DFT results

## Co-Pt compound CoPt8 in I4/mmm, No. 139, pressure: 5 GPa
GGA-PBEsol results
remark: without LO-TO splitting
top optical phonon: 194 cm⁻¹